Calculated properties

- Si (silicon), Te–vacancy pair, charge +1, spin 1/2, about Cs symmetry, nucleus: Si with 3 Si at 2.34 Å, with the most spin: DD-PBE0 on HSE06 geometries net spin on the atom (in its Voronoi cell) 0.480 electrons
- beta-silicon nitride in P6_3/m, hexagonal, substitutional Mn impurity at the Si site, charge -1, spin 2, about Cs symmetry, nucleus: Si with 4 N at 1.67 to 1.75 Å, 3.08 Å from the atom with the most spin, mean of 4 alike: HSE net spin on the atom (in its Voronoi cell) 0.014 electrons, net s spin on the atom (in its PAW sphere) 0.002 electrons, net p spin on the atom (in its PAW sphere) 0.004 electrons, net d spin on the atom (in its PAW sphere) 0.004 electrons
- 3C-SiC in F-43m, vacancy of Si, 3C polytype, charge -1, spin 3/2, about Td symmetry, nucleus: Si with 4 C at 1.88 to 1.89 Å, 4.73 Å from the atom with the most spin, mean of 12 alike: PBEsol on HSE06 geometries net spin on the atom (in its Voronoi cell) -0.001 electrons
- alpha-quartz silica, substitutional Se impurity at the O site, charge +1, spin 1/2, about C1 symmetry, nucleus: Se with 2 Si at 2.28 to 2.30 Å, part of the defect and with the most spin: HSE net spin on the atom (in its Voronoi cell) 0.820 electrons, net s spin on the atom (in its PAW sphere) 0.011 electrons, net p spin on the atom (in its PAW sphere) 0.532 electrons, net d spin on the atom (in its PAW sphere) 0.001 electrons